Simulation summary

When ZnFe6Si (P4/mmm) is calculated with PBEsol (remark: doubtful: it relaxed to a cell whose proportions differ from the given one's by over 8%), the net magnetic moment μ is 1.43 μB per atom.

When MoVSe3Te (P3m1) is calculated with rVV10, the net magnetic moment μ is 0.15 μB per atom.